compound & symmetry & case & theory & remark & result & experimental value \\
\hline
CsMnAs & P4/nmm, No. 129 & - & GGA-PBEsol & doubtful: this method may have relaxed the cell to another structure than the given one & lattice parameter along the a axis 4.090 Å; c lattice constant 12.43 Å & - \\
ZrPtSi & P-62m, No. 189 & - & PET-MAD-S 1.6+D3(BJ) (machine-learned potential) & - & bulk modulus B 175 GPa & - \\
B2 ScZn & - & (110) surface, 11.7 Å thick & WC & - & DOS within ~0.2 eV of EF 1.059 states/eV per atom & - \\
La2PtSe & R-3m, No. 166 & (11-20) surface, 12.4 Å thick & BEEF-vdW & - & electron work function 3.1 eV & - \\
AgPdAu2Sn16 & P2 & - & rMS-RPBEl & doubtful: it includes the strain energy of another functional's geometry & mixing energy relative to PdAuSn8 and AgAuSn8 in the P2/c structure -0.364 meV/atom & - \\
W2Mo2STe7 & P3m1, No. 156 & neutral tellurium vacancy (V_{Te}) (site 5 of 7), 36-atom simulation cell & PBEsol+DMFT & - & max. long-lived d moment (PM state) 0.572 μ_B; maximum equal-time d-shell moment 1.841 μ_B & - \\
HfZrBiSb & P-3m1, No. 164 & (11-20) surface, 10.3 Å thick & DFT-LDA & - & DOS within ~0.2 eV of EF 0.671 states/eV per atom & - \\
MnGa2 & P4/mmm, No. 123 & substitutional molybdenum on the manganese site (Mo_{Mn}), x_Mo = 8.33% & r2SCAN meta-GGA & - & lattice parameter along the a axis 4.338 Å; c lattice constant 2.641 Å; ⟨d⟩ from the doped site to its 10 NNs 2.605 Å; per-atom volume change ΔV/V0 1.674 % & - \\
Si6C & R3m & Ge substituting for C (site 1 of 2), 1 in 8 & HSE06 hybrid DFT & doubtful: it includes the strain energy of another functional's geometry & substitution energy E_sub -2.0 eV & - \\
Si7Ge2Sn5 & Cm & neutral Si vacancy (site 1 of 7), 42-atom cell & GGA-PBEsol & - & calculated occupied-unoccupied gap 0.000 eV & - \\
MgRuAs & Pnma & neutral N interstitial, 24-atom cell, from the pure elements & GGA-PBEsol & - & E_f 1.2 eV & - \\
Sb3Se2 & R-3m, No. 166 & neutral antimony self-interstitial (Sb_{i}), 35-atom simulation cell & r2SCAN+D3(BJ) & - & greatest distance moved by any host atom 0.645 Å & - \\
Al5InGa2Sb4As4 & P1, No. 1 & - & SevenNet-l3i5+D3(BJ) (machine-learned potential) & - & longitudinal sound speed in the polycrystalline material 4.147 km/s; polycrystalline shear wave velocity 1.797 km/s; Debye temperature from elastic constants 201.8 K & - \\
MoFe2Co2 & P-1 & - & GGA-PBEsol & - & calculated energy band gap 0.0 eV & - \\
RbMoCl6 & R-3m, No. 166 & - & r2SCAN meta-GGA & - & calculated energy band gap 0.2 eV & - \\
AuZnGe & F-43m, No. 216 & - & GGA-PBEsol & - & calculated energy band gap 0.0 eV & - \\
diarsenic trioxide & P2_1, No. 4 & free-standing 2D crystal, 1 monolayer & HSE06+D3 & - & calculated minimum direct band gap 5.226 eV & bulk As2O3 (monoclinic, P21/c): band gap 4.0 eV \\
Pd5SnTe2 & I4/mmm, No. 139 & free-standing 2D crystal, 1 monolayer & PBEsol+DMFT & - & calculated energy band gap 0.0 eV & - \\
Ta2CrS5Se & Cm & - & r2SCAN+D3(BJ) & - & DOS within ~0.4 eV of EF 0.294 states/eV per atom; spin polarisation near the Fermi level -96.51 %; maximum spin magnetic moment on a single atom 2.259 μ_B & - \\
ordered HfS1.5Se0.5 & P3m1, No. 156 & substitutional tantalum on the hafnium site (Ta_{Hf}) (site 4 of 4), site fraction 1/12 & rVV10 & doubtful: the moment doesn't fit the electron count, so bands are partly filled on this k-mesh & total spin magnetic moment of the cell 0.588 μ_B; maximum spin magnetic moment on a single atom 0.203 μ_B & - \\
Cu2ZnI4 & I-42m, No. 121 & - & GGA-PBEsol & - & lowest Γ-point phonon frequency excluding acoustic modes (imaginary reported as negative) 51.13 cm⁻¹ & - \\
SrZnGa3 & Fmm2, No. 42 & - & r2SCAN meta-GGA & - & calculated energy band gap 0.0 eV & - \\
CdZnTe2 & R3m & neutral Te-on-Cd antisite (site 4 of 4), 48-atom cell, from the pure elements & r2SCAN meta-GGA & doubtful: it includes the strain energy of another functional's geometry & E_f 2.7 eV & - \\
CaLa2Cu4Si4 & Immm, No. 71 & neutral lanthanum vacancy (V_{La}), 33-atom simulation cell & r2SCAN meta-GGA & - & mean outward relaxation of the nearest neighbours around the defect -0.012 Å; greatest distance moved by any host atom 0.089 Å & - \\
chalcopyrite magnesium germanium diarsenide & - & substitutional niobium on the magnesium site (Nb_{Mg}), site fraction 1/10 & r2SCAN meta-GGA & - & total spin magnetic moment of the cell 1 μ_B; maximum spin magnetic moment on a single atom 0.620 μ_B & - \\
tetra-auricupride (AuCu) & - & substitutional germanium on the gold site (Ge_{Au}), x_Ge = 6.25% & r2SCAN meta-GGA & - & lattice parameter along the a axis 2.890 Å; c lattice constant 3.469 Å; ⟨d⟩ from the doped site to its 12 NNs 2.716 Å; per-atom volume change ΔV/V0 -0.271 % & - \\
BeSe & - & As substituting for Se in a sheet, 5.56% As & GGA-PBEsol & doubtful & electron work function 5.4 eV & - \\
Cu2Fe2Co2SnGe3 & Pmm2, No. 25 & - & GGA-PBEsol & - & crystallographic density Dx 8.803 g/cm³; average nearest-neighbor distance 2.412 Å; lattice parameter along the a axis 3.791 Å; unit-cell edge length b 5.034 Å; c lattice constant 6.854 Å; mean bond length at the Ge site for 6-fold coordination 2.431 Å & - \\
K3Mg2ZnAs3O12 & C2, No. 5 & - & MACE-MPA-0 (machine-learned potential) & - & polycrystalline shear wave velocity 2.555 km/s; Debye temperature from elastic constants 324.1 K & - \\
BaCu2Sb2Se6 & P-1 & As substituting for Se (next to 1 Cu and 2 Sb), 1 in 18 & HSE06 hybrid DFT & - & calculated largest eigenvalue gap in the neighborhood of the Fermi level 0.843 eV; calculated occupied-unoccupied gap 0.000 eV & - \\
CaLa2P & R-3m & (11-20) surface, 8.0 Å film & r2SCAN meta-GGA & - & surface energy γ 0.8 J/m2 & - \\
CsO3Br & R3m, No. 160 & (11-20) surface, 6.4 Å thick & r2SCAN+D4 & - & electron affinity (EA) 1.8 eV & - \\